DFT results

[PET-OMat-S (machine-learned potential)] MnAlSn [Pnma], -1.6% biaxial strain parallel to (001): E(ε) − E(0) = 2.177 meV/atom, average of the two in-plane principal stresses (tension taken as positive) = -1.367 GPa
[r²SCAN] β-Sn [I41/amd], -1.2% biaxial strain in the (100) plane: room-temperature resistivity = 10 μΩ cm [measured: unstrained Sn (body-centred tetragonal, I41/amd): resistivity 11.4 μΩ cm]